First-principles data

With r2SCAN+SOC, we obtain for the (112̄0) Zr₂ZnN surface (R3̄m, rhombohedral) (slab thickness = 6.5 Å) a density of states within about 0.2 eV of the Fermi level of 0.663 states/eV per atom.
With r2SCAN meta-GGA, we obtain for a neutral Sc-site vacancy (V_{Sc}) (site 2 of 2) in MgSc₂TaN₄ (P2/m, monoclinic) (supercell size: 32 atoms) a mean outward shift of the defect site's first shell of neighbours of 0.099 Å and a largest shift of a host atom of 0.167 Å.